Calculated properties

Q: What does r²SCAN give for CaLuPd6Ge (P21/m, monoclinic) (element: Pd)?
A: The average Pd 3d5/2 screening shift is 0.70 eV.